We ran HSE on orthorhombic Ag2GeSSe2 (Cmc21, orthorhombic) and found that its computed minimum direct band gap is 1.35 eV.

We ran r²SCAN on rhombohedral Ag5InMg4 (R-3m, rhombohedral) and found that its bulk modulus B0 is 74 GPa.

When the Cu_{Zn} defect in LiNbO3-type O3TiZn (R3c, rhombohedral) is calculated with the study of a defect (r²SCAN, against HSE06's band edges), the defect formation energy (DFE) with EF at the center of the band gap, under defect-favoring growth conditions is 0.43 eV.

When BaSnS3 (Pnma) is calculated with r²SCAN, the depth of the hole polaron level is 0.46 eV and the stabilisation energy of the self-trapped hole relative to the delocalised hole is 0.058 eV.

When hexagonal BMg3N3 (P63/mmc, hexagonal) is calculated with HSE, the electron Fermi-surface complexity factor calculated with the HSE06 hybrid functional is 1, the smallest principal electron effective mass (HSE06) is 0.31 m_e, the effective mass m* of electrons along the axis of largest mass from the HSE06 hybrid functional is 0.52 m_e, the smallest HSE06-calculated vertical energy difference between the electron band and the next band near the CB edge is 0.32 eV, the assured Fermi surface complexity factor for electrons from HSE06 is 1 and the assured m*_DOS,e (HSE06) is 0.36 m_e.

We ran DD-RSH-CAM with spin-orbit coupling on hexagonal Bi2O9Si3 (P63/m, hexagonal) and found that its computed bandgap energy is 6.50 eV.

We ran r²SCAN+rVV10 on trigonal SSeTa (P3m1, trigonal) and found that its modulus of rigidity (G) is 32 GPa and its tensile modulus is 78 GPa.

We ran r²SCAN on La2NiSi2 (C2/m) (no spin) and found that its formation energy from the elements is -0.76 eV atom⁻¹.

When the Al_{Si} defect in O4SiZn2-IV is calculated with the study of a defect (r²SCAN, against HSE06's band edges, with one trapped carrier's self-interaction removed), the defect formation energy (DFE) with EF at the center of the band gap, under defect-favoring growth conditions is 1.61 eV.

We ran r²SCAN on tetragonal PtZn4 (I4/m, tetragonal) and found that its modulus of rigidity (G) is 53 GPa and its tensile modulus is 142 GPa.

We ran r²SCANh on orthorhombic Cr11Si24W (F222, orthorhombic) and found that its mean atomic volume is 11.6 Å³ per atom.

When Y2SbSe (R-3m) is calculated with r²SCAN, the r2SCAN full-QHA average linear CTE at room temperature is 12.5 10⁻⁶/K and the proportion of the positive part of the thermal expansion coefficient α at room temperature cancelled by phonons with Grüneisen parameter γ < 0, from the r2SCAN functional is 0.00 %.